Computed values

formula & symmetry & case & functional & result \\
\hline
MgS & P6_3mc & +2% biaxial strain in the (0001) plane & DFT (LDA) & CBM effective mass 0.25 m₀ \\
SnTaSe2Te2 & Cm & - & PBE+D3(BJ) & mean atomic volume 25.6 A^3/atom \\
ZrAg3B2 & P6/mmm & - & DFT-PBE & E_form 0.56 eV atom⁻¹ \\
BaSrTiSnO6 & Pmmm & - & rigid-ion Morse (force field) & frequency of the lowest Γ-point optical mode (negative values denote imaginary frequencies) 102.3 cm^-1 \\